Relaxed structures from a DFT study of these cases, among others:
- the reaction HBr(g) → HBr(surface, split or whole) on initially bare anatase TiO2(101), after adsorbing 0.9 HBr per nm²
- the reaction HBr(g) → HBr(surface, split or whole) on initially bare anatase TiO2(101), after adsorbing 1.7 HBr per nm²
- the removal of one surface atom as H2O(g) on initially bare anatase TiO2(101), after adsorbing 1.7 HBr per nm²
- the reaction HBr(g) → HBr(surface, split or whole) on initially bare anatase TiO2(101), after adsorbing 2.6 HBr per nm²
- the removal of one surface atom as H2O(g) on initially bare anatase TiO2(101), after adsorbing 2.6 HBr per nm²
- the reaction HBr(g) → HBr(surface, split or whole) on initially bare anatase TiO2(101), after adsorbing 3.4 HBr per nm²
- the removal of one surface atom as H2O(g) on initially bare anatase TiO2(101), after adsorbing 3.4 HBr per nm²
- the reaction HBr(g) → HBr(surface, split or whole) on initially bare anatase TiO2(101), after adsorbing 5.2 HBr per nm²

They can include metastable forms and reference structures, such as a clean host or a free molecule. Learned potentials proposed many of the starting structures, and made any amorphous part.

The starting surface (96 O and 48 Ti atoms), relaxed in r2SCAN+rVV10 with the first 36 atoms held:
144
Lattice="11.3252 0 0 0 10.2475 0 0 0 32" pbc="T T F"
O 3.773 1.525 2
O 7.548 1.525 2
O 11.323 1.525 2
O 1.885 6.649 2
O 5.661 6.649 2
O 9.436 6.649 2
O 1.886 3.627 2.66
O 5.661 3.627 2.66
O 9.436 3.627 2.66
O 3.773 8.751 2.66
O 7.548 8.751 2.66
O 11.323 8.751 2.66
Ti 3.774 3.12 2.878
Ti 7.549 3.12 2.878
Ti 11.324 3.12 2.878
Ti 1.886 8.243 2.878
Ti 5.661 8.243 2.878
Ti 9.436 8.243 2.878
Ti 3.773 0.345 3.408
Ti 7.548 0.345 3.408
Ti 11.323 0.345 3.408
O 3.773 5.083 3.402
O 7.548 5.083 3.402
O 11.323 5.083 3.402
Ti 1.885 5.469 3.408
Ti 5.66 5.469 3.408
Ti 9.435 5.469 3.408
O 1.886 10.207 3.402
O 5.661 10.207 3.402
O 9.436 10.207 3.402
O 3.773 2.171 4.378
O 7.549 2.171 4.378
O 11.324 2.171 4.378
O 1.886 7.295 4.378
O 5.661 7.295 4.378
O 9.436 7.295 4.378
O 1.883 5.042 5.449
O 5.658 5.042 5.449
O 9.432 5.041 5.449
O 3.773 10.165 5.449
O 7.547 10.165 5.449
O 11.324 10.166 5.449
Ti 3.773 1.665 6.323
Ti 7.548 1.665 6.323
Ti 11.323 1.665 6.323
Ti 1.885 6.789 6.323
Ti 5.66 6.789 6.323
Ti 9.435 6.788 6.323
O 1.885 2.065 6.383
O 5.66 2.066 6.38
O 9.435 2.065 6.384
O 3.773 7.189 6.384
O 7.548 7.189 6.384
O 11.323 7.187 6.387
O 3.773 3.563 6.927
O 7.548 3.563 6.928
O 11.323 3.564 6.926
O 1.885 8.687 6.928
O 5.66 8.687 6.929
O 9.435 8.688 6.925
Ti 1.885 3.947 6.987
Ti 5.66 3.946 6.987
Ti 9.435 3.947 6.988
Ti 3.773 9.071 6.988
Ti 7.548 9.07 6.988
Ti 11.323 9.07 6.987
O 3.774 0.602 7.847
O 7.548 0.602 7.846
O 11.324 0.602 7.846
O 1.886 5.725 7.846
O 5.659 5.725 7.846
O 9.434 5.726 7.847
O 1.888 3.519 8.954
O 5.661 3.52 8.953
O 9.433 3.519 8.955
O 3.776 8.642 8.955
O 7.548 8.643 8.954
O 11.321 8.644 8.953
Ti 3.774 0.173 9.813
Ti 7.549 0.175 9.813
Ti 11.324 0.175 9.812
Ti 1.886 5.298 9.813
Ti 5.661 5.298 9.812
Ti 9.436 5.298 9.813
O 1.886 0.558 9.871
O 5.661 0.558 9.872
O 9.436 0.558 9.872
O 3.773 5.681 9.874
O 7.549 5.681 9.875
O 11.323 5.681 9.876
O -0.001 2.056 10.417
O 3.774 2.055 10.418
O 7.549 2.056 10.418
O 1.886 7.179 10.417
O 5.661 7.179 10.42
O 9.436 7.18 10.416
Ti 1.887 2.456 10.477
Ti 5.661 2.456 10.477
Ti 9.436 2.456 10.478
Ti 3.773 7.579 10.479
Ti 7.549 7.58 10.477
Ti 11.324 7.58 10.477
O 1.883 4.203 11.351
O 5.663 4.203 11.35
O 9.433 4.203 11.352
O 3.774 9.326 11.352
O 7.549 9.327 11.351
O 11.323 9.327 11.35
O 1.887 1.948 12.422
O 5.66 1.949 12.421
O 9.434 1.95 12.423
O 3.776 7.071 12.423
O 7.548 7.074 12.422
O 11.321 7.074 12.421
Ti 1.886 3.776 13.393
Ti 5.661 3.776 13.392
Ti 9.436 3.777 13.394
O 3.773 4.161 13.395
O 7.549 4.162 13.396
O 11.324 4.162 13.395
Ti 3.774 8.899 13.393
Ti 7.549 8.901 13.393
Ti 11.324 8.901 13.392
O 1.886 9.284 13.396
O 5.661 9.284 13.398
O 9.436 9.286 13.395
Ti 1.887 1.001 13.921
Ti 5.661 1.001 13.92
Ti 9.436 1.002 13.922
Ti -0.001 6.126 13.92
Ti 3.773 6.124 13.923
Ti 7.549 6.125 13.921
O 3.774 0.491 14.143
O 7.549 0.494 14.141
O 11.324 0.493 14.144
O 1.886 5.615 14.142
O 5.662 5.617 14.14
O 9.437 5.618 14.141
O 1.885 2.595 14.8
O 5.665 2.595 14.799
O 9.437 2.596 14.801
O 3.776 7.719 14.802
O 7.55 7.72 14.8
O 11.322 7.72 14.799

The surface at one coverage (1 Br, 1 H, 96 O and 48 Ti atoms), relaxed in r2SCAN+rVV10 with the first 36 atoms held:
146
Lattice="11.3252 0 0 0 10.2475 0 0 0 32" pbc="T T F"
O 3.773 1.525 2
O 7.548 1.525 2
O 11.323 1.525 2
O 1.885 6.649 2
O 5.661 6.649 2
O 9.436 6.649 2
O 1.886 3.627 2.66
O 5.661 3.627 2.66
O 9.436 3.627 2.66
O 3.773 8.751 2.66
O 7.548 8.751 2.66
O 11.323 8.751 2.66
Ti 3.774 3.12 2.878
Ti 7.549 3.12 2.878
Ti 11.324 3.12 2.878
Ti 1.886 8.243 2.878
Ti 5.661 8.243 2.878
Ti 9.436 8.243 2.878
Ti 3.773 0.345 3.408
Ti 7.548 0.345 3.408
Ti 11.323 0.345 3.408
O 3.773 5.083 3.402
O 7.548 5.083 3.402
O 11.323 5.083 3.402
Ti 1.885 5.469 3.408
Ti 5.66 5.469 3.408
Ti 9.435 5.469 3.408
O 1.886 10.207 3.402
O 5.661 10.207 3.402
O 9.436 10.207 3.402
O 3.773 2.171 4.378
O 7.549 2.171 4.378
O 11.324 2.171 4.378
O 1.886 7.295 4.378
O 5.661 7.295 4.378
O 9.436 7.295 4.378
O 1.885 5.046 5.448
O 5.662 5.046 5.448
O 9.436 5.044 5.447
O 7.548 10.163 5.45
O 0 10.164 5.451
O 3.773 10.16 5.465
Ti 3.769 1.637 6.316
Ti 0.001 1.668 6.322
Ti 7.552 1.669 6.321
Ti 1.887 6.794 6.32
Ti 5.659 6.803 6.307
Ti 9.437 6.794 6.32
O 1.887 2.063 6.384
O 5.66 2.064 6.38
O 9.436 2.067 6.38
O 3.774 7.192 6.388
O 7.547 7.193 6.381
O 11.324 7.194 6.383
O 0 3.564 6.922
O 3.773 3.566 6.915
O 7.548 3.563 6.922
O 1.886 8.687 6.941
O 5.661 8.687 6.937
O 9.436 8.688 6.935
Ti 1.894 3.945 6.984
Ti 5.651 3.932 6.974
Ti 9.437 3.948 6.983
Ti -0.001 9.075 6.993
Ti 7.549 9.074 6.989
Ti 3.772 9.059 7.052
O 7.549 0.607 7.844
O 11.32 0.607 7.845
O 1.893 5.733 7.845
O 5.652 5.735 7.843
O 9.434 5.731 7.84
O 3.775 0.607 7.857
O 1.893 3.531 8.943
O 5.656 3.53 8.941
O 9.438 3.531 8.948
O 3.775 8.643 8.999
O 0.007 8.654 8.962
O 7.542 8.652 8.959
Ti 5.654 5.352 9.747
Ti 3.764 0.135 9.814
Ti 0.001 0.188 9.815
Ti 7.558 0.189 9.81
Ti 1.885 5.32 9.799
Ti 9.436 5.316 9.802
O 1.887 0.567 9.869
O 5.659 0.568 9.873
O 9.437 0.569 9.872
O 3.775 5.696 9.903
O 7.544 5.707 9.861
O 11.323 5.704 9.864
O 3.776 2.071 10.419
O 7.55 2.068 10.399
O 11.323 2.069 10.406
Ti 5.649 2.438 10.439
O 9.436 7.197 10.403
Ti 1.897 2.464 10.463
Ti 9.438 2.472 10.472
O 1.884 7.185 10.452
O 5.661 7.186 10.455
Ti 7.553 7.596 10.483
Ti 11.323 7.595 10.487
Ti 3.767 7.553 10.654
O 1.87 4.219 11.329
O 5.673 4.226 11.321
O 9.427 4.225 11.339
O 3.762 9.365 11.384
O 7.546 9.354 11.353
O 11.322 9.353 11.356
O 1.881 1.98 12.404
O 5.692 1.995 12.425
O 9.428 1.979 12.422
O 7.609 7.121 12.426
O 11.288 7.115 12.43
O 3.762 7.128 12.526
Ti 5.619 3.951 13.204
Ti 1.874 3.837 13.348
O 3.77 4.224 13.336
Ti 9.423 3.81 13.383
O 7.546 4.196 13.385
O 11.311 4.204 13.366
Ti -0.001 8.941 13.399
Ti 3.74 8.886 13.399
Ti 7.561 8.941 13.392
O 1.879 9.325 13.415
O 9.424 9.331 13.412
O 5.652 9.365 13.38
Ti 5.641 0.987 13.869
Ti 9.434 1.045 13.929
Ti 1.891 1.059 13.917
Ti 7.574 6.166 13.922
Ti 11.312 6.163 13.929
O 5.683 5.69 14.008
O 11.319 0.54 14.135
O 3.774 0.56 14.14
O 1.856 5.669 14.103
O 7.527 0.547 14.153
O 9.434 5.642 14.168
Ti 3.749 6.119 14.286
O 9.431 2.639 14.8
O 1.889 2.661 14.769
O 5.578 2.692 14.831
O 7.522 7.765 14.797
O 11.319 7.763 14.804
O 3.765 7.827 14.882
H 5.03 3.06 15.552
Br 3.908 5.052 16.518

The surface at one coverage (2 Br, 2 H, 96 O and 48 Ti atoms), relaxed in r2SCAN+rVV10 with the first 36 atoms held:
148
Lattice="11.3252 0 0 0 10.2475 0 0 0 32" pbc="T T F"
O 3.773 1.525 2
O 7.548 1.525 2
O 11.323 1.525 2
O 1.885 6.649 2
O 5.661 6.649 2
O 9.436 6.649 2
O 1.886 3.627 2.66
O 5.661 3.627 2.66
O 9.436 3.627 2.66
O 3.773 8.751 2.66
O 7.548 8.751 2.66
O 11.323 8.751 2.66
Ti 3.774 3.12 2.878
Ti 7.549 3.12 2.878
Ti 11.324 3.12 2.878
Ti 1.886 8.243 2.878
Ti 5.661 8.243 2.878
Ti 9.436 8.243 2.878
Ti 3.773 0.345 3.408
Ti 7.548 0.345 3.408
Ti 11.323 0.345 3.408
O 3.773 5.083 3.402
O 7.548 5.083 3.402
O 11.323 5.083 3.402
Ti 1.885 5.469 3.408
Ti 5.66 5.469 3.408
Ti 9.435 5.469 3.408
O 1.886 10.207 3.402
O 5.661 10.207 3.402
O 9.436 10.207 3.402
O 3.773 2.171 4.378
O 7.549 2.171 4.378
O 11.324 2.171 4.378
O 1.886 7.295 4.378
O 5.661 7.295 4.378
O 9.436 7.295 4.378
O 5.663 5.043 5.448
O 3.772 10.167 5.448
O 1.885 5.045 5.45
O 9.434 5.04 5.465
O 0 10.164 5.465
O 7.55 10.168 5.45
Ti -0.001 1.649 6.304
Ti 3.772 1.671 6.319
Ti 7.547 1.671 6.319
Ti 1.887 6.795 6.319
Ti 5.662 6.795 6.319
Ti 9.435 6.773 6.304
O 1.882 2.067 6.384
O 5.661 2.071 6.379
O 9.439 2.066 6.387
O 3.773 7.195 6.379
O 7.553 7.191 6.384
O 11.321 7.19 6.387
O 3.771 3.566 6.93
O 7.551 3.564 6.934
O 11.322 3.565 6.928
O 1.884 8.688 6.934
O 5.663 8.69 6.93
O 9.438 8.689 6.928
Ti 1.878 3.947 6.991
Ti 5.661 3.949 6.988
Ti 9.443 3.923 7.037
Ti 11.317 9.046 7.037
Ti 3.773 9.073 6.988
Ti 7.556 9.07 6.991
O 3.774 0.612 7.839
O 7.556 0.616 7.845
O 1.878 5.739 7.845
O 5.66 5.735 7.839
O 11.311 0.612 7.855
O 9.449 5.735 7.855
O 1.869 3.543 8.95
O 5.671 3.542 8.953
O 9.439 3.529 8.998
O 3.764 8.666 8.953
O 7.565 8.667 8.95
O 11.321 8.653 8.998
Ti -0.001 0.19 9.762
Ti 3.772 0.207 9.802
Ti 7.542 0.213 9.801
Ti 1.892 5.337 9.801
Ti 5.662 5.331 9.802
Ti 9.435 5.314 9.762
O 1.878 0.591 9.861
O 5.661 0.591 9.864
O 9.439 0.591 9.906
O 3.773 5.715 9.864
O 7.557 5.714 9.861
O 11.321 5.714 9.906
O 3.772 2.089 10.386
O 7.547 2.076 10.449
O 1.888 7.2 10.449
O 5.662 7.213 10.386
O 11.321 2.077 10.467
Ti 1.878 2.481 10.474
Ti 5.657 2.488 10.483
O 9.439 7.2 10.467
Ti 3.778 7.612 10.483
Ti 7.556 7.604 10.474
Ti 9.442 2.426 10.615
Ti 11.317 7.55 10.616
O 1.888 4.244 11.334
O 5.664 4.249 11.339
O 3.77 9.373 11.339
O 7.546 9.368 11.334
O 9.437 4.266 11.358
O 11.323 9.39 11.358
O 1.957 2.025 12.41
O 5.613 2.016 12.426
O 3.821 7.14 12.426
O 7.477 7.149 12.41
O 9.4 2.074 12.553
O 0.035 7.198 12.553
Ti 9.406 3.921 13.241
Ti 0.029 9.045 13.241
Ti 1.912 3.873 13.35
Ti 7.522 8.997 13.35
Ti 5.661 3.841 13.387
O 3.782 4.238 13.371
O 7.535 4.235 13.376
O 0.001 4.316 13.366
Ti 3.774 8.965 13.388
O 1.899 9.358 13.376
O 5.653 9.362 13.371
O 9.434 9.44 13.366
Ti 1.911 1.102 13.923
Ti 5.643 1.078 13.933
Ti 3.792 6.201 13.933
Ti 7.524 6.225 13.923
O 0.042 0.612 14.02
O 9.393 5.736 14.02
O 7.514 0.59 14.09
O 1.92 5.714 14.09
O 3.775 0.552 14.173
Ti 9.434 0.944 14.177
O 5.66 5.676 14.173
Ti 0 6.068 14.177
O 1.87 2.706 14.771
O 5.661 2.677 14.801
O 3.773 7.801 14.801
O 7.564 7.83 14.771
O 9.509 2.822 14.874
O 11.251 7.946 14.874
H 9.884 3.145 15.708
H 10.876 8.269 15.708
Br 9.544 0.198 16.527
Br 11.216 5.321 16.527

The surface at one coverage (3 Br, 3 H, 96 O and 48 Ti atoms), relaxed in r2SCAN+rVV10 with the first 36 atoms held:
150
Lattice="11.3252 0 0 0 10.2475 0 0 0 32" pbc="T T F"
O 3.773 1.525 2
O 7.548 1.525 2
O 11.323 1.525 2
O 1.885 6.649 2
O 5.661 6.649 2
O 9.436 6.649 2
O 1.886 3.627 2.66
O 5.661 3.627 2.66
O 9.436 3.627 2.66
O 3.773 8.751 2.66
O 7.548 8.751 2.66
O 11.323 8.751 2.66
Ti 3.774 3.12 2.878
Ti 7.549 3.12 2.878
Ti 11.324 3.12 2.878
Ti 1.886 8.243 2.878
Ti 5.661 8.243 2.878
Ti 9.436 8.243 2.878
Ti 3.773 0.345 3.408
Ti 7.548 0.345 3.408
Ti 11.323 0.345 3.408
O 3.773 5.083 3.402
O 7.548 5.083 3.402
O 11.323 5.083 3.402
Ti 1.885 5.469 3.408
Ti 5.66 5.469 3.408
Ti 9.435 5.469 3.408
O 1.886 10.207 3.402
O 5.661 10.207 3.402
O 9.436 10.207 3.402
O 3.773 2.171 4.378
O 7.549 2.171 4.378
O 11.324 2.171 4.378
O 1.886 7.295 4.378
O 5.661 7.295 4.378
O 9.436 7.295 4.378
O 1.886 5.043 5.447
O 3.775 10.171 5.448
O 11.322 10.171 5.448
O 5.662 5.039 5.464
O 9.435 5.039 5.464
O 7.548 10.167 5.465
Ti 0 1.674 6.317
Ti 3.773 1.674 6.317
Ti 7.549 1.655 6.304
Ti 1.886 6.8 6.318
Ti 5.661 6.776 6.302
Ti 9.436 6.776 6.303
O 1.886 2.074 6.379
O 5.665 2.07 6.387
O 9.432 2.07 6.387
O 3.778 7.193 6.381
O 7.548 7.19 6.388
O 11.319 7.193 6.381
O 3.776 3.566 6.94
O 7.549 3.563 6.941
O 11.321 3.566 6.94
O 1.886 8.691 6.926
O 5.664 8.69 6.926
O 9.433 8.69 6.926
Ti 5.667 3.925 7.043
Ti 9.429 3.925 7.043
Ti 1.886 3.953 6.991
Ti 7.548 9.047 7.034
Ti 3.782 9.07 6.989
Ti 11.315 9.07 6.989
O 3.784 0.621 7.841
O 11.314 0.621 7.841
O 1.886 5.742 7.834
O 7.549 0.62 7.858
O 5.673 5.741 7.851
O 9.424 5.741 7.851
O 3.788 8.679 8.944
O 11.309 8.678 8.944
O 5.673 3.54 9.001
O 9.424 3.54 9.001
O 1.886 3.553 8.953
O 7.548 8.669 8.994
Ti 0.002 0.229 9.794
Ti 3.771 0.229 9.794
Ti 7.549 0.219 9.76
Ti 1.886 5.35 9.8
Ti 5.659 5.329 9.758
Ti 9.438 5.329 9.758
O 1.886 0.611 9.857
O 5.668 0.613 9.904
O 9.43 0.613 9.903
O 3.78 5.727 9.854
O 7.549 5.724 9.903
O 11.317 5.727 9.854
O 3.774 2.093 10.436
O 11.324 2.093 10.436
O 1.886 7.225 10.38
O 5.664 7.215 10.448
O 9.433 7.215 10.448
O 7.549 2.084 10.514
Ti 1.886 2.506 10.486
Ti 3.781 7.616 10.47
Ti 11.315 7.616 10.47
Ti 5.663 2.445 10.633
Ti 9.434 2.445 10.633
Ti 7.548 7.565 10.593
O 1.886 4.278 11.335
O 3.777 9.384 11.322
O 7.549 9.4 11.347
O 11.32 9.384 11.322
O 5.658 4.295 11.357
O 9.439 4.295 11.357
O 1.886 2.064 12.419
O 0.05 7.167 12.41
O 3.722 7.167 12.41
O 5.597 2.118 12.555
O 9.501 2.118 12.555
O 7.547 7.225 12.55
Ti 5.627 3.956 13.238
Ti 9.471 3.957 13.238
Ti 7.549 9.085 13.223
O 7.548 4.373 13.34
Ti 0.022 9.017 13.34
Ti 3.751 9.017 13.34
O 1.886 9.382 13.339
Ti 1.886 3.88 13.385
O 0.011 4.28 13.372
O 3.761 4.28 13.372
O 5.656 9.451 13.366
O 9.442 9.451 13.365
Ti 1.886 1.114 13.919
Ti 0.021 6.258 13.935
Ti 3.751 6.258 13.935
O 7.549 0.657 13.976
O 0.035 0.606 14.072
O 3.738 0.606 14.072
O 5.621 5.762 14.069
O 9.477 5.762 14.068
Ti 7.548 6.111 14.149
Ti 5.652 0.974 14.2
Ti 9.445 0.974 14.199
O 1.886 5.715 14.179
O 1.886 2.711 14.794
O 3.775 7.865 14.772
O 11.323 7.865 14.772
O 5.737 2.861 14.866
O 9.361 2.861 14.866
O 7.551 7.972 14.862
H 6.035 3.19 15.727
H 9.061 3.19 15.727
H 7.564 8.323 15.764
Br 5.697 0.283 16.525
Br 9.4 0.281 16.525
Br 7.549 5.262 16.523

The surface at one coverage (4 Br, 4 H, 96 O and 48 Ti atoms), relaxed in r2SCAN+rVV10 with the first 36 atoms held:
152
Lattice="11.3252 0 0 0 10.2475 0 0 0 32" pbc="T T F"
O 3.773 1.525 2
O 7.548 1.525 2
O 11.323 1.525 2
O 1.885 6.649 2
O 5.661 6.649 2
O 9.436 6.649 2
O 1.886 3.627 2.66
O 5.661 3.627 2.66
O 9.436 3.627 2.66
O 3.773 8.751 2.66
O 7.548 8.751 2.66
O 11.323 8.751 2.66
Ti 3.774 3.12 2.878
Ti 7.549 3.12 2.878
Ti 11.324 3.12 2.878
Ti 1.886 8.243 2.878
Ti 5.661 8.243 2.878
Ti 9.436 8.243 2.878
Ti 3.773 0.345 3.408
Ti 7.548 0.345 3.408
Ti 11.323 0.345 3.408
O 3.773 5.083 3.402
O 7.548 5.083 3.402
O 11.323 5.083 3.402
Ti 1.885 5.469 3.408
Ti 5.66 5.469 3.408
Ti 9.435 5.469 3.408
O 1.886 10.207 3.402
O 5.661 10.207 3.402
O 9.436 10.207 3.402
O 3.773 2.171 4.378
O 7.549 2.171 4.378
O 11.324 2.171 4.378
O 1.886 7.295 4.378
O 5.661 7.295 4.378
O 9.436 7.295 4.378
O 1.886 5.046 5.448
O 11.324 10.17 5.447
O 5.664 5.043 5.465
O 9.435 5.041 5.462
O 3.774 10.165 5.462
O 7.546 10.166 5.465
Ti 0 1.677 6.316
Ti 3.774 1.654 6.301
Ti 7.548 1.654 6.301
Ti 1.884 6.801 6.316
Ti 5.661 6.778 6.301
Ti 9.435 6.777 6.301
O 1.89 2.071 6.381
O 5.662 2.067 6.389
O 9.432 2.071 6.385
O 3.777 7.194 6.385
O 7.547 7.191 6.389
O 11.319 7.195 6.381
O 3.777 3.566 6.932
O 7.547 3.564 6.938
O 11.324 3.566 6.936
O 1.886 8.689 6.936
O 5.663 8.688 6.938
O 9.432 8.69 6.932
Ti 1.895 3.949 6.99
Ti 5.662 3.922 7.043
Ti 9.429 3.923 7.041
Ti 3.781 9.047 7.041
Ti 7.548 9.046 7.043
Ti 11.315 9.072 6.99
O 3.788 0.62 7.848
O 11.314 0.624 7.837
O 1.896 5.748 7.837
O 9.422 5.744 7.848
O 7.551 0.624 7.855
O 5.659 5.747 7.855
O 1.892 3.563 8.946
O 11.318 8.687 8.946
O 9.426 3.549 8.995
O 5.671 3.552 8.996
O 3.784 8.673 8.995
O 7.538 8.676 8.997
Ti 0.004 0.243 9.791
Ti 3.775 0.219 9.752
Ti 7.55 0.23 9.754
O 1.893 0.62 9.849
Ti 9.435 5.343 9.752
Ti 1.881 5.367 9.792
Ti 5.66 5.354 9.754
O 11.316 5.743 9.849
O 5.665 0.619 9.898
O 9.431 0.621 9.896
O 3.778 5.745 9.896
O 7.544 5.743 9.898
O 0 2.103 10.426
O 3.778 2.104 10.435
O 1.884 7.227 10.426
O 9.431 7.228 10.435
O 7.55 2.094 10.497
Ti 1.897 2.508 10.474
O 5.66 7.218 10.497
Ti 11.312 7.632 10.474
Ti 5.658 2.455 10.612
Ti 9.434 2.453 10.624
Ti 3.776 7.577 10.624
Ti 7.552 7.579 10.612
O 1.884 4.285 11.321
O 5.658 4.302 11.345
O 9.431 4.306 11.346
O 0.001 9.408 11.321
O 3.779 9.429 11.346
O 7.551 9.426 11.345
O 1.879 2.084 12.406
O 0.005 7.208 12.406
O 5.631 2.141 12.549
O 7.579 7.264 12.549
O 9.495 2.129 12.551
O 3.714 7.253 12.551
Ti 5.656 3.994 13.219
Ti 9.464 3.961 13.226
Ti 3.746 9.085 13.226
Ti 7.553 9.117 13.219
Ti 1.864 3.923 13.342
O 7.555 4.374 13.346
Ti 0.021 9.047 13.342
O 1.883 9.414 13.35
O 5.655 9.498 13.346
O 0.002 4.29 13.35
O 3.769 4.365 13.365
O 9.441 9.489 13.365
Ti 1.882 1.161 13.923
Ti 0.003 6.285 13.923
O 3.733 0.649 14.048
O 7.543 0.686 13.999
O 5.666 5.81 13.999
O 9.477 5.772 14.049
O 0.032 0.639 14.085
O 1.852 5.762 14.085
Ti 5.647 1.014 14.169
Ti 9.445 1 14.215
Ti 3.765 6.123 14.215
Ti 7.563 6.137 14.169
O 1.89 2.767 14.769
O 11.32 7.89 14.769
O 5.663 2.887 14.857
O 9.368 2.883 14.873
O 3.841 8.007 14.873
O 7.547 8.011 14.857
H 9.032 3.214 15.719
H 4.178 8.338 15.719
H 5.559 3.236 15.753
H 7.65 8.36 15.754
Br 5.609 0.24 16.516
Br 9.384 0.283 16.535
Br 3.826 5.407 16.534
Br 7.599 5.363 16.516

The surface at one coverage (6 Br, 6 H, 96 O and 48 Ti atoms), relaxed in r2SCAN+rVV10 with the first 36 atoms held:
156
Lattice="11.3252 0 0 0 10.2475 0 0 0 32" pbc="T T F"
O 3.773 1.525 2
O 7.548 1.525 2
O 11.323 1.525 2
O 1.885 6.649 2
O 5.661 6.649 2
O 9.436 6.649 2
O 1.886 3.627 2.66
O 5.661 3.627 2.66
O 9.436 3.627 2.66
O 3.773 8.751 2.66
O 7.548 8.751 2.66
O 11.323 8.751 2.66
Ti 3.774 3.12 2.878
Ti 7.549 3.12 2.878
Ti 11.324 3.12 2.878
Ti 1.886 8.243 2.878
Ti 5.661 8.243 2.878
Ti 9.436 8.243 2.878
Ti 3.773 0.345 3.408
Ti 7.548 0.345 3.408
Ti 11.323 0.345 3.408
O 3.773 5.083 3.402
O 7.548 5.083 3.402
O 11.323 5.083 3.402
Ti 1.885 5.469 3.408
Ti 5.66 5.469 3.408
Ti 9.435 5.469 3.408
O 1.886 10.207 3.402
O 5.661 10.207 3.402
O 9.436 10.207 3.402
O 3.773 2.171 4.378
O 7.549 2.171 4.378
O 11.324 2.171 4.378
O 1.886 7.295 4.378
O 5.661 7.295 4.378
O 9.436 7.295 4.378
O 1.886 5.044 5.463
O 5.661 5.044 5.463
O 9.436 5.044 5.463
O 3.773 10.168 5.463
O 7.548 10.168 5.463
O 11.323 10.168 5.463
Ti 3.773 1.66 6.297
Ti 7.549 1.66 6.297
Ti 11.324 1.66 6.297
Ti 1.886 6.784 6.297
Ti 5.661 6.784 6.297
Ti 9.436 6.784 6.297
O 1.886 2.071 6.386
O 5.661 2.071 6.386
O 9.436 2.071 6.386
O 3.773 7.195 6.386
O 7.549 7.195 6.386
O 11.324 7.195 6.386
O 3.773 3.566 6.941
O 7.548 3.566 6.941
O 11.324 3.566 6.941
O 1.886 8.689 6.941
O 5.661 8.689 6.941
O 9.436 8.689 6.941
Ti 1.886 3.924 7.044
Ti 5.661 3.924 7.044
Ti 9.436 3.924 7.044
Ti 3.773 9.048 7.044
Ti 7.548 9.048 7.044
Ti 11.323 9.048 7.044
O 3.773 0.632 7.846
O 7.548 0.632 7.846
O 11.324 0.632 7.846
O 1.886 5.756 7.847
O 5.661 5.756 7.846
O 9.436 5.756 7.847
O 1.886 3.571 8.993
O 5.661 3.571 8.993
O 9.436 3.571 8.993
O 3.773 8.695 8.993
O 7.549 8.695 8.993
O 11.324 8.695 8.993
Ti 3.774 0.259 9.744
Ti 7.549 0.259 9.744
Ti 11.324 0.259 9.744
Ti 1.886 5.383 9.744
Ti 5.661 5.383 9.744
Ti 9.436 5.383 9.744
O 1.886 0.649 9.883
O 5.661 0.649 9.883
O 9.436 0.649 9.883
O 3.774 5.773 9.883
O 7.549 5.773 9.883
O 11.324 5.773 9.883
O 3.773 2.119 10.474
O 7.549 2.119 10.474
O 11.324 2.119 10.474
O 1.886 7.243 10.474
O 5.661 7.243 10.474
O 9.436 7.243 10.474
Ti 1.886 2.482 10.616
Ti 5.661 2.482 10.616
Ti 9.436 2.482 10.616
Ti 3.773 7.606 10.616
Ti 7.549 7.606 10.616
Ti 11.324 7.606 10.616
O 1.886 4.34 11.331
O 5.661 4.34 11.331
O 9.436 4.34 11.331
O 3.773 9.464 11.331
O 7.548 9.464 11.331
O 11.324 9.464 11.331
O 1.886 2.193 12.541
O 5.661 2.193 12.541
O 9.436 2.193 12.541
O 3.774 7.317 12.541
O 7.549 7.317 12.541
O 11.324 7.317 12.541
Ti 1.886 4.035 13.204
Ti 5.661 4.035 13.204
Ti 9.436 4.035 13.204
Ti 3.773 9.159 13.204
Ti 7.548 9.159 13.204
Ti 11.323 9.159 13.204
O 3.773 4.415 13.34
O 7.549 4.415 13.34
O 11.324 4.415 13.34
O 1.886 9.539 13.34
O 5.661 9.539 13.34
O 9.436 9.539 13.34
O 3.773 0.731 13.984
O 7.549 0.731 13.984
O 11.324 0.731 13.984
O 1.886 5.855 13.984
O 5.661 5.855 13.984
O 9.436 5.855 13.984
Ti 1.886 1.069 14.184
Ti 5.661 1.069 14.184
Ti 9.436 1.069 14.184
Ti -0.001 6.192 14.184
Ti 3.774 6.192 14.184
Ti 7.549 6.192 14.184
O 1.886 2.944 14.85
O 5.661 2.944 14.85
O 9.436 2.944 14.85
O 3.773 8.067 14.85
O 7.548 8.067 14.85
O 11.324 8.067 14.85
H 1.887 3.296 15.751
H 5.662 3.296 15.751
H 9.436 3.296 15.751
H 3.771 8.42 15.751
H 7.545 8.42 15.751
H 11.322 8.42 15.751
Br 1.886 0.319 16.508
Br 5.661 0.32 16.508
Br 9.436 0.32 16.508
Br 3.773 5.443 16.508
Br 7.549 5.443 16.508
Br 11.324 5.443 16.508
